crystal & space group & case & theory & remark & result \\
\hline
Al2 N4 Si1 Sr1 & Pc & - & r²SCAN & - & volume per atom 12.2 A^3/atom \\
Cu1 H6 O14 Pb4 S2 & P-1 & - & r2SCAN+rVV10 & the magnetic order is undecided & largest site-resolved magnetic moment 0.70 μ_B; net magnetization 0.04 T; E(lowest non-FM order) − E(FM) 0.0 meV per magnetic atom \\
C2 Mg1 O6 Tl1 & R-3 & - & r²SCAN & - & crystal density 5.10 g/cm^3; decomposition energy ΔEd (compound minus competing phases) 51 meV/atom; cohesion energy 5.27 eV per atom \\
Cs5Co2O7 & Cmce & - & HSE06 & - & formation energy per atom -1.19 eV per atom \\
Al2 Fe3 Ge3 & P-4n2 & - & LDA & - & volume per atom 12.6 A^3/atom \\
Ag1 F3 Ni1 & P-31m & start: HSE06 & G0W0@HSE06 & - & G₀W₀(HSE06) fundamental gap 5.47 eV; smallest same-spin direct gap from G0W0 on top of HSE06 5.47 eV; CBM exchange splitting (G0W0, HSE06 starting point) 0.00 eV; VBM spin splitting (G0W0, HSE06 starting point) 0.00 eV \\
Mn2 Ni2 O11 Sr4 & R-3m & - & r²SCAN & - & volume per atom 12.8 A^3/atom \\
Cl4 Na2 V1 & Cmmm & - & r2SCAN+U & - & ferromagnetic stabilization energy at fixed geometry -0.2 meV per magnetic atom; shift in FM stabilisation energy relative to antiparallel order for each 1% of volume expansion 0.01 meV per magnetic atom; ratio of magnetic moment magnitudes, parallel to antiparallel spin order 1.00; excess volume ΔV/V of the FM configuration over the antiparallel configuration 0.01 % \\